{"compound": "Ti2V2Cu", "space_group": "Fmmm", "method": "HISS", "theoretical band gap Eg [eV]": 0.0}